PBE+D3(BJ) gives Cu substituting for Cd in defect chalcopyrite cadmium gallium telluride (1 of 5 replaced) (remark: doubtful) a total spin magnetic moment of the cell of 0.000 Bohr magnetons and a maximum local spin moment of 0.000 Bohr magnetons.
GGA-PBEsol gives the (010) surface of HfMoO5 [Cm] (9.6 Å film) a surface formation energy of 0.3 J m⁻².
r²SCAN gives a neutral Ge vacancy defect in ordered PtGe0.5Si0.5 [Pmc21] (32-site supercell) a DOS near EF (about ±0.4 eV) of 0.222 states/eV per atom.
PBE+D3(BJ) gives a neutral Te interstitial in trigonal Te [P3121] (27-atom cell, from the pure elements) (remark: doubtful) an energy of formation of 2.2 eV.
rSCAN predicts that the (010) surface of Si2GeN4 [P21/m] (7.5 Å film) has a VBM depth below vacuum of 6.1 eV.
GGA-PBE gives a neutral B vacancy (site 2 of 2) in LiB4Ge [Pmmm] (24-atom cell, from the pure elements) an energy of formation of 0.8 eV.
GGA-PBE predicts that InGa2As3 [P3m1] has an average volume per atom of 26 Å3/atom.
SevenNet-0+D3(BJ) (machine-learned potential) gives ScAl5N6 [C2/m] an average volume per atom of 9 Å3/atom.
SCAN predicts that an In2Ga2AlAs5(010) slab [Cm] (8.2 Å thick) has an electron affinity χ of 4.0 eV.
GGA-PBEsol predicts that a Hg3SeTe2(11-20) slab [P3m1] (4.5 Å thick) has a VBM depth below vacuum of 5.1 eV.
GGA-PBE predicts that S substituting for C (site 2 of 2) in W2C [P-31m] (1 in 9) (remark: doubtful: it includes the strain energy of another functional's geometry) has a substitutional energy of 2.7 eV.
GGA-PBE gives TaNiAl2 [I-4m2] a length of lattice vector a of 3.809 Å and a length of lattice vector c of 8.172 Å.